wurtzite GaN (space group P63mc), In on Ga's site next to Li on Ga's site, charge -1, spin 1/2, about Cs symmetry, nucleus: In with 4 N at 2.08 to 2.13 Å, part of the defect, 5.05 Å from the atom with the most spin | PBEsol on HSE06 geometries | quadrupole coupling eQVzz/h of ¹¹⁵In: -94.9 MHz | net spin on the atom (in its Voronoi cell): 0.005 electrons
bixbyite In<sub>2</sub>O<sub>3</sub> (space group Ia-3, cubic), (N<sub>O</sub> + Zn<sub>In</sub>) complex, charge +3, spin 1/2, on the In site with 6 O at a mean 2.19 Å, about C1 symmetry, nucleus: In with 5 O at 2.07 to 2.17 Å, 3.69 Å from the atom with the most spin | r²SCAN on HSE06 geometries (remark: the sign means little, as η is near 1) | quadrupole coupling eQVzz/h of ¹¹⁵In: -181 MHz
InGaZnO<sub>4</sub> (space group P2/m, monoclinic), (N<sub>O</sub> + N<sub>O</sub>) complex, Ga and Zn ordered in rows, charge +1, spin 1/2, on the O site with 2 Ga and 2 Zn at a mean 1.99 Å and the O site with 2 Ga and 2 Zn at a mean 1.99 Å, about C2h symmetry, nucleus: In with 6 O at 2.17 to 2.22 Å, 5.34 Å from the atom with the most spin, mean of 4 alike | DD-PBE0 on HSE06 geometries | quadrupole coupling eQVzz/h of ¹¹⁵In: 135 MHz | net spin on the atom (in its Voronoi cell): 0.000 electrons
rutile SnO<sub>2</sub> (space group P4<sub>2</sub>/mnm, tetragonal), (In<sub>Sn</sub> + In<sub>Sn</sub>) complex, charge -1, spin 1/2, about Cs symmetry, nucleus: In with 6 O at 2.06 to 2.21 Å, part of the defect, 2.21 Å from the atom with the most spin | HSE06 | quadrupole coupling eQVzz/h of ¹¹⁵In: -108 MHz | field-gradient asymmetry η: 0.83 | net spin on the atom (in its Voronoi cell): -0.004 electrons | net s spin on the atom (in its PAW sphere): -0.003 electrons | net p spin on the atom (in its PAW sphere): -0.005 electrons | net d spin on the atom (in its PAW sphere): -0.001 electrons